A surface Hf atom (bonded to 6 O, and to O of the adsorbate; 2.0 Å below the adsorbate-free surface's top heavy atom) beside intact adsorbed acetone on surface-hydroxylated m-HfO2(-111) (2.3 OH_t and 2.3 OH_br per nm²) (adsorbed at an areal density of 0.76/nm²) was studied in r2SCAN ΔSCF on r2SCAN+rVV10 geometries (remark: its lab check passed, but had no case like this; its calibration, in a metal, may not carry over; a bond of the surface opens; less sure for a transition metal in a compound), where its Hf 4f7/2 BE (vs. E_vac of the adsorbate-free surface, one-point calibration to experiment) equals 21.30 eV.